Formula  Space group  Theory  Remark  Mixing enthalpy with respect to C2/m GeSi5 and C2/m CSi5 [meV per atom]
GeCSi10  Cm  GGA-PBE  doubtful: the cell and its end members may not have kept one structure  -76.38